compound, symmetry, system, theory, remark, result
Heusler MnPt2Al, -, in the unit cell of MnAu2Al, LDA, -, net moment 1.1 μB per atom
Br2 Ca1 I1 Rb1, Pmma, +2.4% strain applied along the [001] axis, LDA, doubtful, hole mass (harmonic mean over directions) 0.998 m_e